DFT results

| Crystal | Space group | Functional | Mean separation ⟨d⟩ between strontium and its 9 closest neighbors [angstrom] |
|---|---|---|---|
| Ag4 Ba3 Mg4 Sr1 | Amm2 | r2SCAN | 3.578 |